Calculated properties

near-surface diffusion of atomic H into the Ru(10-11) slab, hydrogen at 1.5 atoms per nm², moving from its lowest energy minimum at depths up to 2.15 Å to its lowest at depths of 2.15 to 4.3 Å | RPBE on rescaled rev-vdW-DF2 geometries (remark: the same calculation in rev-vdW-DF2 missed its lab check) | effective barrier for the overall process, ZPE not included: 0.37 eV
near-surface diffusion of atomic N into the Rh(100) slab, weakest-bound atom of a 10.4 atoms/nm² N adlayer (6 per supercell), from its preferred adsorption site to its preferred subsurface site in the top 2.15 Å, others still adsorbed | RPBE on rescaled rev-vdW-DF2 geometries (remark: not checked against measurements; metastable, as a structure with two adatoms bonded lies lower; a lower route may have been missed) | effective barrier for the overall process, ZPE not included: 0.72 eV
inward diffusion of N at the Al-terminated Al3Ta(110) surface, the most weakly bound atom of an adsorbed layer of 4.3 N atoms/nm² (3 per cell), with the others left on the surface, from its most stable site on the surface to that up to 2.15 Å deep | r2SCAN+rVV10 on rescaled rev-vdW-DF2 geometries (remark: not checked against measurements) | effective barrier for the overall process, ZPE not included: 1.25 eV
hydroxylated α-cristobalite SiO2(101) with 4.9 single silanols per nm², etch step (*O)3SiF + HF(g) + NH3(g) → (*O)2SiF2 + *OH + NH3(g) (HF breaking the Si-O back bond, with NH3 as the proton's relay), simulation cell with a 1.63 nm² cross-section parallel to the surface | ωB97M-V//r2SCAN+rVV10 with a CCSD(T) cluster correction (remark: r2SCAN+rVV10 missed its lab check on barriers; a better way to the gas may need less) | overall activation barrier including product desorption (maximum energy increase from any state to a subsequent one): 1.53 eV